Simulation summary

[r2SCAN+rVV10] Zn2TeSe(001) surface [P-4m2], half a layer of Zn termination above Se, from the bulk band edges: VBM depth below vacuum = 5.4 eV
[r2SCAN+rVV10] BaCu2SnSeS3 [P1], (1-10) surface, ending in Cu over SeS, from the bulk band edges: VBM depth below vacuum = 5.2 eV
[r2SCAN] Rb2SiF6 [Fm-3m], (110) surface, ending in 2 F over Rb2SiF2, from the bulk band edges: VBM depth below vacuum = 8.9 eV
[HSE06] LuPS4(010) surface [P2_1/c], half a layer of S termination above half a layer of S, Lu, PS, 2 S, PS, Lu, 2 S, 2 S and Lu, from the bulk band edges: VBM depth below vacuum = 7.2 eV
[HSE06] BiCuSe2 [Pnma], (102) surface, ending in Se over 2 Cu, from the bulk band edges: VBM depth below vacuum = 5.2 eV
[HSE06] Cd2GeSiAs4(001) surface [I-4], half a layer of CdGe termination above 2 As, from the bulk band edges: VBM depth below vacuum = 5.0 eV
[r2SCAN] MgAlON(010) surface [Pca2_1], MgO termination above AlN, from the bulk band edges: VBM depth below vacuum = 4.3 eV
[r2SCAN] half-Heusler ZrPtSn(100) surface, ZrSn termination above Pt, from the bulk band edges: VBM depth below vacuum = 4.4 eV